Computed values

We ran DEVSIM, from AMSET on HSE06's bands on 4H-AsGa and found that its on-current of the n-type transistor is 1488 μA/μm.